{"formula": "orthorhombic MoCo2Ru", "sg": "Pmm2", "xc": "r²SCAN", "shortest Co–Ru bond length [Å]": 2.52, "d_NN(Co–Co) [Å]": 2.57, "shortest Mo–Co bond length [Å]": 2.60}
{"formula": "triclinic As2Se2Cl", "sg": "P-1", "xc": "r2SCAN+rVV10", "m_e* (DOS) [mₑ]": 2.1, "conduction-band effective DOS at room temperature [cm⁻³]": 7.8e+19, "gap to the next-higher conduction band [eV]": 0.14, "effective mass of a hole (m*_h) [mₑ]": 1.1, "m*_DOS,h [mₑ]": 2.3, "effective density of states at the valence band edge at room temperature [cm⁻³]": 8.6e+19}
{"formula": "tetragonal La2PdGa3Al4", "sg": "P-4m2", "xc": "r²SCAN", "imaginary dielectric function ε_2 (interband only) at 0.5 eV": 49, "imaginary dielectric function ε_2 (interband only) at 0.75 eV": 49, "imaginary dielectric function ε_2 (interband only) at 1 eV": 46, "imaginary dielectric function ε_2 (interband only) at 1.25 eV": 40, "imaginary dielectric function ε_2 (interband only) at 1.5 eV": 32, "imaginary dielectric function ε_2 (interband only) at 2 eV": 27}
{"formula": "tetragonal TlIn4Cl5", "sg": "I4/m", "xc": "HSE06", "theoretical band gap [eV]": 1.98}
{"formula": "rhombohedral Sc4PtZn2Ga", "sg": "R-3m", "xc": "r²SCAN", "C11 [GPa]": 179, "C12 [GPa]": 63.1, "C13 [GPa]": 50.3, "C33 [GPa]": 198, "C44 [GPa]": 46.7, "C14 [GPa]": -21.8}
{"formula": "triclinic C16H17N3O2", "sg": "P-1", "xc": "r2SCAN+rVV10", "energy above the convex hull [meV/atom]": 144, "E_coh [eV per atom]": 5.00, "theoretical density [g cm⁻³]": 1.37}
{"formula": "monoclinic Na3LaBi2S6", "sg": "C2/m", "xc": "r²SCAN", "m_h at 2° to [100] [mₑ]": 0.66, "hole effective mass along b [mₑ]": 0.79, "effective mass of holes at 2° to the ab-plane normal [mₑ]": 2.3}
{"formula": "CsPuHCl6", "sg": "P1", "xc": "r2SCAN+U", "absolute value of the nuclear quadrupole coupling constant of hydrogen [MHz]": 0.101, "highest zero-field quadrupole resonance frequency of the H nuclei [MHz]": 0.077}